{"compound": "(100) tetragonal CaRh2GaSi surface", "space_group": "P4/nmm", "system": "d_slab = 6.2 Å", "method": "HSE06", "electron work function [eV]": 4.20}
{"compound": "tetragonal Rb2TeBr4I2", "space_group": "I4/m", "system": "Se substituting for Br, 1/20 substitution", "method": "mBEEF", "net spin magnetisation per cell [μB]": 1.002, "largest local magnetic moment (spin contribution) [μB]": 0.500}
{"compound": "Ga2AlN2As", "space_group": "Imm2", "system": "(100) surface, 6.8 Å film", "method": "r2SCAN", "electron work function [eV]": 4.10}
{"compound": "Ru2B3", "space_group": "P63/mmc", "system": "Ge substituting for Ru, 1 in 16", "method": "HSE06", "energy of substitution [eV]": 5.51}
{"compound": "tetragonal ordered In0.5Ga0.5Cu", "space_group": "P4/mmm", "method": "mBEEF", "remark": "doubtful: it includes the strain energy of another functional's geometry", "enthalpy of mixing ΔH_mix from the Pm-3m end members In3Ga and Cu3Ga [meV per atom]": 126.3}
{"compound": "β-Pt2Si", "method": "v2-sregTM", "DOS near EF (about ±0.4 eV) [states/eV per atom]": 0.210}
{"compound": "L12 MnPt3", "space_group": "Pm-3m", "system": "Mg substituting for Pt, 1/24 substitution", "method": "PBEsol", "energy of substitution [eV]": -0.82}
{"compound": "tetragonal HfTa2Al2", "space_group": "P4/mbm", "method": "HISS", "calculated electronic band gap [eV]": 0.00}
{"compound": "monoclinic MgHg6Te7", "space_group": "Cm", "system": "As substituting for Te (site 7 of 7), 1/21 substitution", "method": "PBEsol", "calculated HOMO-LUMO gap [eV]": 0.000}
{"compound": "monoclinic In4NP2As", "space_group": "Pm", "system": "neutral In-site vacancy (site 1 of 4), calculated in a cell of 32 atoms", "method": "HSE06", "calculated HOMO-LUMO gap [eV]": 0.000}
{"compound": "monoclinic ordered Hf0.5Zr0.5Se2", "space_group": "Pc", "method": "WC", "remark": "doubtful", "electron effective mass [m0]": 1.65}
{"compound": "cubic La2Sn2O7", "space_group": "Fd-3m", "system": "Cd substituting for Sn, 1/8 substitution", "method": "PBEsol+D3(BJ)", "net spin magnetisation per cell [μB]": 1.998, "largest local magnetic moment (spin contribution) [μB]": 0.205}